[LAK on r2SCAN geometries] InGaZnO4 (amorphous, low density, 4.75 g/cm³), O atom (bonded to 2 Ga and 1 Zn; 2.73 Å from the defect) at an O vacancy (charge +2; the missing O was bonded to 1 In, 1 Ga and 1 Zn; nearest metals Zn at 1.7 Å, In at 2.3 Å, Ga at 2.3 Å, Ga at 3.3 Å and Zn at 3.5 Å) (remark: such values missed their lab check; a learned potential made the glass; the sign means little, as η is near 1): ¹⁷O quadrupolar coupling constant C_Q = -4.76 MHz
[LAK on r2SCAN geometries] a-InGaZnO (In:Ga:Zn = 1:1:2), O atom (bonded to 1 In, 1 Ga and 2 Zn; 3.81 Å from the defect) at an O vacancy (charge +2; the missing O was bonded to 1 In and 3 Zn; nearest metals In at 2.1 Å, Zn at 2.3 Å, Zn at 2.5 Å, Zn at 2.8 Å and Ga at 3.4 Å) (remark: such values missed their lab check; a learned potential made the glass): ¹⁷O quadrupolar coupling constant C_Q = -2.19 MHz